Computed values

We ran RPBE//r²SCAN+rVV10 on the reaction O-Hf(OMe)3* + H2O + H2O → O-Hf(OH)(OMe)2* + MeOH + H2O (co-reactant's ligand exchange; following O-H* + Hf(OMe)4 → O-Hf(OMe)3* + MeOH; the grafted Hf is bonded to one O and one OH of the surface) on α-cristobalite SiO2(101) with 4.9 single silanols per nm² (1.63 nm² cell) (remark: r2SCAN+rVV10 missed its lab check on barriers; a lower path may exist) and found that its activation barrier (from the adsorbed state) is 0.35 eV, its transition-state energy (relative to the separated reactants) is -0.26 eV, its reverse barrier (from the adsorbed products) is 0.28 eV and its overall barrier (largest rise from any state to a later one, desorption included) is 0.54 eV.
We ran r²SCAN+rVV10 on the reaction H(g) + H* → H2(g) (abstraction by a radical) at a surface Si atom on H-passivated Si(001)-(2×1) with −3.0% biaxial in-plane strain (slab model with a 2.22 nm² lateral cell) (remark: this method missed its lab check on barriers; no saddle was found) and found that its activation barrier (from the start of the path) is 0.00 eV and its overall barrier (largest rise from any state to a later one, desorption included) is 0.03 eV.